Simulation summary

When substitutional Li (Li_Nb) in cubic Nb (#229) is calculated with r2SCAN, the Bader charge of Li is 0.82 e, the magnetic moment of Li is 0 μB, the relaxation volume is -2.8 Å³ and the shortest Li-Nb distance is 2.87 Å.